Formula & Symmetry & Case & Functional & Calculated bandgap [eV] \\
\hline
Ga4NAs2Sb & I-42m & (100) surface, 13.8 Å film & HSE06 & 0.00 \\